First-principles data

TaNiB [Cmcm], (110) surface, ending in Ta over Ni by r2SCAN → direction-averaged surface stress (tensile positive) 1.4 N/m
AgGaTeSe [I212121], (011) surface, ending in Ag over Te, from the bulk band edges by HSE06 → E_vac − E_VBM 5.5 eV
trigonal TiTeSe [P3m1, trigonal] by r2SCAN+rVV10 → exfoliation energy normalised by in-plane area 21.6 meV/Å², energy cost per atom of exfoliating a layer 83 meV/atom, density of states D(E_F) of the free-standing layer 0.39 per eV per atom, vacuum potential jump across the isolated layer 0.17 eV, vertical distance between the top and bottom atoms of a layer 3.22 angstrom
rhombohedral Ca10Al6Ge9(11-20) surface [R-3m, rhombohedral], Ca-terminated, with Ge beneath by r2SCAN → direction-averaged surface stress (tensile positive) 0.3 N/m
orthorhombic Ti3ZnO(010) surface [Cmcm, orthorhombic], terminated by a half layer of O, with Ti beneath by r2SCAN → E_vac − E_F 3.9 eV
Bi2AsTe [R-3m], (0001) surface, ending in Te over Bi and, on the other side, ending in Bi over As by r2SCAN+rVV10 → average surface energy of the two slab faces 0.46 J/m^2, mean surface stress (f_xx + f_yy)/2 (tension positive) 0.9 N/m
tetragonal AlTaO4 [I41md, tetragonal], Ti on the Ta site (Ti(Ta)), in the growth limit that most favours this defect by r2SCAN with HSE06 band edges (remark: further charges may be stable) → formation energy in the +1 charge state with the Fermi level at the valence band maximum 2.23 eV, formation energy in the 0 charge state with the Fermi level at the valence band maximum 1.40 eV, formation energy in the -1 charge state with the Fermi level at the valence band maximum 2.30 eV, formation energy in the -2 charge state with the Fermi level at the valence band maximum 6.55 eV
cassiterite (SnO2), defect pair of Ga on the Sn site and Zn on the Sn site (Ga(Sn)–Zn(Sn)) by PBE0 (remark: the host may rearrange around Ga_Sn–Zn_Sn(0)) → pairing energy (Ga(Sn)⁰ + Zn(Sn)⁰ ⇌ (Ga(Sn)–Zn(Sn))⁰, energy released on pairing) 1.38 eV
orthorhombic BaPbSi2O6(010) surface [Cmcm, orthorhombic], Ba-terminated, with 4 O beneath, from the bulk band edges by r2SCAN → E_vac − E_VBM 4.7 eV
tetragonal BiCu3Se4(102) surface [I-42m, tetragonal], Se-terminated, with BiCu3Se2 beneath by r2SCAN → γ_surf 0.3 J/m^2
BS [R3m] by r2SCAN+rVV10 → vertical distance between the top and bottom atoms of a layer 3.42 angstrom, monolayer strain on release from the crystal 0.0 %, d_interlayer (bulk) 6.90 angstrom, shortest interatomic distance between layers 3.90 angstrom
orthorhombic CeRuB2(001) surface [Pnma, orthorhombic], terminated by 2 B, with 2 B beneath by r2SCAN → E_vac − E_F 4.5 eV